{"formula": "NiCu", "case": "(11-20) film, about 7 Å thick ({110} on the underlying cubic axes), with Pt for the outermost Cu", "xc": "r2SCAN meta-GGA", "N(E) within ~0.2 eV of EF [states/eV per atom]": 0.869, "spin polarization ratio near the Fermi energy [%]": -64.65, "maximum atom-resolved spin moment [Bohr magnetons]": 0.851}
{"formula": "Ni2SiGe", "sg": "Pmc21", "xc": "GGA-PBE", "N(E) within ~0.2 eV of EF [states/eV per atom]": 0.307}
{"formula": "FeSe", "sg": "P4/nmm", "case": "ultrathin sheet, thickness of 3 layers", "xc": "GGA-PBE", "remark": "doubtful", "N(E) within ~0.2 eV of EF [states/eV per atom]": 0.749}
{"formula": "Au2AgSn", "sg": "Cmcm", "xc": "GGA-PBEsol", "N(E) within ~0.2 eV of EF [states/eV per atom]": 0.297}
{"formula": "TaNb3V2C6", "sg": "C2/m", "case": "(100) face, d_slab = 9.2 Å", "xc": "r2SCAN meta-GGA", "N(E) within ~0.2 eV of EF [states/eV per atom]": 0.416}
{"formula": "TiNiSi4", "sg": "R-3m", "case": "(11-20) face, d_slab = 3.7 Å", "xc": "GGA-PBE", "N(E) within ~0.2 eV of EF [states/eV per atom]": 0.518}
{"formula": "L12 MnPt3", "sg": "Pm-3m", "case": "(111) face, d_slab = 4.5 Å", "xc": "r²SCAN+rVV10", "N(E) within ~0.2 eV of EF [states/eV per atom]": 0.778, "spin polarization ratio near the Fermi energy [%]": -7.97, "maximum atom-resolved spin moment [Bohr magnetons]": 4.210}
{"formula": "CaGa2", "sg": "P6_3/mmc", "case": "(10-10) face, d_slab = 15.3 Å", "xc": "DFT-LDA", "N(E) within ~0.2 eV of EF [states/eV per atom]": 0.495}
{"formula": "D03 Mg3La", "xc": "r2SCAN meta-GGA", "N(E) within ~0.2 eV of EF [states/eV per atom]": 0.422, "Fermi-surface average of vF [10⁵ m/s]": 6.517}
{"formula": "In4Sn", "sg": "C2/m", "case": "(010) face, d_slab = 5.3 Å", "xc": "DFT-LDA", "N(E) within ~0.2 eV of EF [states/eV per atom]": 0.523}
{"formula": "RhSi", "case": "(010) thin film, thickness ≈ 9 Å", "xc": "r2SCAN meta-GGA", "N(E) within ~0.2 eV of EF [states/eV per atom]": 0.281}
{"formula": "Al2Cu", "sg": "P-3m1", "xc": "DFT-LDA", "N(E) within ~0.2 eV of EF [states/eV per atom]": 0.226, "Fermi-surface average of vF [10⁵ m/s]": 10.64}
{"formula": "pyrite-type IrTe2", "case": "(001) face, d_slab = 9.8 Å", "xc": "GGA-PBE", "N(E) within ~0.2 eV of EF [states/eV per atom]": 0.535}
{"formula": "Ag2CuSn", "sg": "P2_1/m", "xc": "optB86b-vdW", "N(E) within ~0.2 eV of EF [states/eV per atom]": 0.248}
{"formula": "Ag2CuAl2", "sg": "Immm", "case": "(001) face, d_slab = 20.4 Å", "xc": "AM05", "remark": "doubtful", "N(E) within ~0.2 eV of EF [states/eV per atom]": 0.391}
{"formula": "HfVSi", "sg": "P4/nmm", "case": "(100) face, d_slab = 5.4 Å", "xc": "GGA-PBEsol", "N(E) within ~0.2 eV of EF [states/eV per atom]": 1.026}
{"formula": "Ti3SeS2", "sg": "Cm", "case": "(010) face, d_slab = 4.9 Å", "xc": "GGA-PBEsol", "N(E) within ~0.2 eV of EF [states/eV per atom]": 0.924}
{"formula": "Co2ZrSi2", "sg": "I4/mmm", "xc": "GGA-PBEsol", "N(E) within ~0.2 eV of EF [states/eV per atom]": 0.507}
{"formula": "Pt2Sn3", "sg": "P6_3/mmc", "case": "(0001) face, d_slab = 6.5 Å", "xc": "PW91", "remark": "doubtful", "N(E) within ~0.2 eV of EF [states/eV per atom]": 0.435}
{"formula": "PdPb2", "sg": "I4/mcm", "case": "(101) surface, 4.4 Å film", "xc": "r2SCAN meta-GGA", "N(E) within ~0.2 eV of EF [states/eV per atom]": 0.434}
{"formula": "Cu3Si", "sg": "I4/mmm", "case": "(100) surface, 7.2 Å film", "xc": "GGA-PBEsol", "N(E) within ~0.2 eV of EF [states/eV per atom]": 0.260}
{"formula": "Ti2CoPtSi2", "sg": "P2_1/m", "case": "(010) face, d_slab = 3.7 Å", "xc": "GGA-PBEsol", "N(E) within ~0.2 eV of EF [states/eV per atom]": 0.735}
{"formula": "PtPdGeSi", "sg": "Pmn2_1", "case": "(100) face, d_slab = 5.4 Å", "xc": "SCAN", "N(E) within ~0.2 eV of EF [states/eV per atom]": 0.460}
{"formula": "Mo3CrN4", "sg": "P-6m2", "case": "(11-20) face, d_slab = 4.2 Å", "xc": "r2SCAN meta-GGA", "remark": "doubtful", "N(E) within ~0.2 eV of EF [states/eV per atom]": 0.435}
{"formula": "dhcp Al", "case": "(10-10) face, d_slab = 4.9 Å", "xc": "r2SCAN meta-GGA", "remark": "doubtful", "N(E) within ~0.2 eV of EF [states/eV per atom]": 0.410}
{"formula": "MoPI", "sg": "P63mc", "case": "sheet, 3 layers", "xc": "DFT-LDA", "N(E) within ~0.2 eV of EF [states/eV per atom]": 0.391}
{"formula": "ordered Ta0.5Nb0.5N", "sg": "P-6m2", "xc": "GGA-PBEsol", "N(E) within ~0.2 eV of EF [states/eV per atom]": 0.198, "Fermi-surface average of vF [10⁵ m/s]": 4.334}
{"formula": "CuBiOTe", "sg": "P4/nmm", "case": "(100) surface, 4.0 Å film", "xc": "GGA-PBE", "N(E) within ~0.2 eV of EF [states/eV per atom]": 0.133}
{"formula": "WGeSn", "sg": "C2/m", "case": "(100) face, d_slab = 17.3 Å", "xc": "r2SCAN meta-GGA", "N(E) within ~0.2 eV of EF [states/eV per atom]": 0.490}
{"formula": "HfZrSe2Te2", "sg": "P2/m", "case": "ultrathin sheet, thickness of 2 layers", "xc": "rev-vdW-DF2", "N(E) within ~0.2 eV of EF [states/eV per atom]": 0.122}
{"formula": "TiHf2NbC4", "sg": "C2/m", "xc": "GGA-PBEsol", "N(E) within ~0.2 eV of EF [states/eV per atom]": 0.235, "G_VRH [GPa]": 203.2, "VRH Young's modulus [GPa]": 487.6, "Poisson's ratio (Voigt–Reuss–Hill average)": 0.200, "longitudinal wave velocity of the polycrystalline aggregate [km/s]": 7.361, "transverse wave speed cT in a polycrystalline solid [km/s]": 4.508}
{"formula": "Ni3Al4", "sg": "C2/m", "case": "(001) face, d_slab = 13.5 Å", "xc": "GGA-PBEsol", "N(E) within ~0.2 eV of EF [states/eV per atom]": 0.535}